DFT results

When Hf$_2$IrAl$_3$ (No. 166) is calculated with r2SCAN meta-GGA, the energy of formation is -0.78 eV per atom.